Calculated properties

Calculations on FeCl2 (C2/m) with r2SCAN+U+rVV10 yield a band gap pressure coefficient of -38.7 meV/GPa, a calculated bandgap volume deformation potential α_V of 0.88 eV, a calculated volume deformation potential of the minimum direct band gap of 1.02 eV, a logarithmic volume derivative of the magnetic moment of 0.01 and a hydrostatic bulk modulus of 22.7 GPa. When FeCl2 (R-3m) is measured, the bulk modulus is 35.3 GPa.

With DFT (r2SCAN), we obtain for defect spinel Zn2Ti3O8 a C11 of 188 GPa, a C12 of 116 GPa and a C44 of 74.0 GPa.

Calculations on PaHfMoO6 (P-31c, #163) with r2SCAN+U yield an electric field gradient V_zz at Hf of 20.8 ×10²¹ V/m², an asymmetry parameter of the electric field gradient at Hf of 0.00, a Hf quadrupolar coupling magnitude of 1696 MHz, a highest nuclear quadrupole resonance frequency of hafnium of 363 MHz, an electric field gradient V_zz at Mo of 1.84 ×10²¹ V/m² and an asymmetry parameter of the electric field gradient at Mo of 0.00.

With DFT (r2SCAN), we obtain for Ba3InGaSi2 (Imm2, #44) a mean atomic volume of 32 Å3/atom.

Calculations on BaCaFe4O7 (Cc) with r2SCAN+U yield a largest local spin moment inside an integration sphere of 3.70 μ_B and an energy difference E_non-AM − E_AM between the most stable non-altermagnetic and altermagnetic orders of -17 meV per magnetic atom.

With DFT (r2SCAN), we obtain for KNaGdNbO5 (P4/nmm, #129) a number of 4d electrons per niobium atom in filled states of 2.6, a DOS-weighted average of E − E_VBM over occupied Nb 4d states of -3.81 eV, a number of 2p electrons per oxygen atom in filled states of 4.9 and a DOS-weighted average of E − E_VBM over occupied O 2p states of -2.37 eV.

Calculations on Cs2Sr2PuO6 (C2/m, #12) with DFT (r2SCAN) yield a mean atomic volume of 21 Å3/atom.

Calculations on ScMgSn (Pnma, #62) with DFT (r2SCAN) yield a DOS at the Fermi level of 0.57 per eV per atom.

With DFT (r2SCAN), we obtain for Rh2Cu5 (C2/c, #15) a Rh 4d projected DOS at the Fermi level (states/eV per Rh atom) of 1.90 and a Cu 3d projected DOS at the Fermi level (states/eV per Cu atom) of 0.28.

With r2SCAN+U shifted to the HSE06 gap, we obtain for CrTa2O5N (Pmn21) a static refractive index n(0) of 2.36, a high-frequency relative permittivity of 5.58, a 589 nm refractive index of 2.46, a birefringence in the long-wavelength limit of 0.251, a birefringence Δn at 589 nm of 0.290 and an Abbe no. of 19.

Calculations on FeNi2 (Cmcm, #63) with DFT (r2SCAN) yield an absorption cross section per particle volume (C_abs/V) for a small sphere immersed in water, 400 to 700 nm of 12 μm²/μm³ and an absorption cross section per particle volume (C_abs/V) for a small sphere immersed in water, 700 to 1350 nm of 4.8 μm²/μm³.

Calculations on MnGe2F6 (P21/c, #14) with r2SCAN+U yield a modulus of rigidity (G) of 9.9 GPa, a Young's modulus E of 24.2 GPa, a negative ratio of transverse to axial strain of 0.22, a D_calc of 3.50 g cm⁻³, a hydrostatic bulk modulus of 9.8 GPa and an elastic anisotropy index Aᵁ of 4.2.

Calculations on BaNbO3 (P63/mmc, #194) with DFT (r2SCAN) yield a compression modulus of 132 GPa.

Calculations on CuNiF5 (Immm) with hybrid DFT (HSE06) yield a maximum absolute local magnetic moment on Ni (atomic-sphere integration) of 1.71 μ_B, a maximum absolute local magnetic moment on Cu (atomic-sphere integration) of 1.27 μ_B and a maximum absolute local magnetic moment on F (atomic-sphere integration) of 0.11 μ_B.

With DFT (r2SCAN), we obtain for HfZr3Si4 (Pm) an interband ε_2 at 0.5 eV of 61, an interband ε_2 at 0.75 eV of 47, an interband ε_2 at 1 eV of 39, an interband ε_2 at 1.25 eV of 31, an interband ε_2 at 1.5 eV of 26 and an interband ε_2 at 2 eV of 18.

With r2SCAN+U, we obtain for CoFeAlO4 (P41, #76) a cobalt site moment of -2.52 μ_B and an iron site moment of 3.79 μ_B.

Calculations on LiCuGa2S4 (I-4, #82) with DFT (r2SCAN) yield a Cu quadrupolar coupling magnitude of 8.04 MHz, a highest nuclear quadrupole resonance frequency of copper of 4.02 MHz, an electric field gradient V_zz at S of -10.0 ×10²¹ V/m², an asymmetry parameter of the electric field gradient at S of 0.69, a S quadrupolar coupling magnitude of 16.8 MHz and a highest nuclear quadrupole resonance frequency of sulfur of 9.06 MHz.

With DFT (r2SCAN), we obtain for YScPt4Al2 (P-6m2, #187) an unscreened free-carrier plasma energy ħω_p of 4.60 eV, an unscreened plasma energy (minimum over polarisation directions) of 3.55 eV, an energy of the lowest plasmon mode of 12.87 eV, a quasi-static Q_LSPR (−ε_1/ε_2) at 633 nm of 0.13, a solar absorptance α_s (opaque) of 41 % and a daylight transmittance of a 10 nm film of 35 %.

With DFT (r2SCAN), we obtain for Ca3NbN3 (Cmcm, #63) a CBM effective mass of 0.63 m₀.

With DFT (r2SCAN), we obtain for Ti2Co (Cmcm, #63) a Ti 3d projected DOS at the Fermi level (states/eV per Ti atom) of 0.84 and a Co 3d projected DOS at the Fermi level (states/eV per Co atom) of 0.50.

With DFT (r2SCAN), we obtain for Mn5GeSi2 (Amm2, #38) a mean atomic volume of 13 Å3/atom.

Calculations on Mg2ZrIr2 (Cmmm, #65) with DFT (r2SCAN) yield an electric field gradient V_zz at Mg of 0.83 ×10²¹ V/m², an asymmetry parameter of the electric field gradient at Mg of 0.82, a Mg quadrupolar coupling magnitude of 3.97 MHz, a highest nuclear quadrupole resonance frequency of magnesium of 1.08 MHz, an electric field gradient V_zz at Zr of 1.29 ×10²¹ V/m² and an asymmetry parameter of the electric field gradient at Zr of 0.69.

With DFT (r2SCAN), we obtain for NaCrPaS4 (Imma, #74) a distance between the nearest chromium and sulfur atoms of 2.47 Å, a distance between the nearest protactinium and sulfur atoms of 2.67 Å and a distance between the nearest sodium and sulfur atoms of 2.68 Å.

Calculations on BiCrSe3 (P21/m, #11) with hybrid DFT (HSE06) yield a calculated minimum direct band gap of 0.67 eV and a bandgap calculated with spin–orbit coupling (SOC) of 0.54 eV.